First-principles data

r2SCAN meta-GGA predicts that cubic Ho<sub>2</sub>Ge<sub>2</sub>O<sub>7</sub> (remark: 4f moments left out) has a magnetic moment per atom of 0.00 μB/atom. DFT (PBEsol) predicts that CaRu<sub>2</sub>As<sub>2</sub> in I4/mmm has a magnetic moment per atom of 0.00 μB/atom. r2SCAN meta-GGA predicts that Y<sub>2</sub>C<sub>2</sub>H<sub>3</sub> in C2/m has a magnetic moment per atom of 0.00 μB/atom. r²SCAN+D4 predicts that ZnZrTe in P4/nmm (remark: the magnetic order is undecided) has a magnetic moment per atom of 0.13 μB/atom.